- amorphous SiO2 surface with an OH density of 4.1 nm⁻², HfCl4 adsorbed on a full inhibitor layer of bis(dimethylamino)dimethylsilane (bound by SiMe2(NMe2)2 + H* → SiC4H12N* + C2H7N; 2.1 per nm²), less one molecule per cell,, slab cell with a surface area of 1.45 nm²: transition-state theory on optB88-vdW//r²SCAN+rVV10 (remark: not checked against measurements; one patch of a glass that a learned potential made; the reference layer relaxed to a lower form; the slab has a lower form; with estimated vibrations) E_a(molecular desorption, 250 °C) in the Arrhenius rate law 1.08 eV, log10 of the molecular desorption rate constant in s⁻¹ at 150 °C 5.1, log10 of the molecular desorption rate constant in s⁻¹ at 250 °C 7.6, log10 of the molecular desorption rate constant in s⁻¹ at 350 °C 9.2